A Te_As center (next to 2 Hf, 4 Pd and 1 Ti) in Hf2TiPd4As4 (Pm) (1 of 16 replaced) was studied in DFT-r2SCAN, where its calculated HOMO-LUMO gap equals 0.000 eV. Within r2SCAN-L, post-perovskite CaRhO3 is found to have a magnetic moment per atom of 0.2 μ_B/atom. Within SevenNet-l3i5 (machine-learned potential), Zr4Rh3Co (Pm) is found to have a V/N of 18 A^3/atom. Within DFT-PBEsol, ScZn2 (P63/mmc) is found to have a DOS within ~0.4 eV of E_F of 0.852 states/eV per atom.